Calculated properties

| formula | system | method | remark | binding energy (positive if bound) relative to interstitial H 4.3 Å into the amorphous Si4O5N2 (Fermi level at the VBM of Si) [eV] | binding energy (positive if bound) relative to interstitial H 4.3 Å into the amorphous Si4O5N2 (Fermi level at mid-gap of Si) [eV] | binding energy (positive if bound) relative to interstitial H 4.3 Å into the amorphous Si4O5N2 (Fermi level at the CBM of Si) [eV] |
|---|---|---|---|---|---|---|
| Si dangling bond (backed by two N and one O) with added H near the interface of Si4O5N2 on Si(001) | at a depth of 4.1 Å in amorphous Si4O5N2 from interface 1 | hybrid DFT (HSE06) | one site in one model; a lower structure may be missing; not checked against measurements | 1.32 | 1.88 | 1.50 |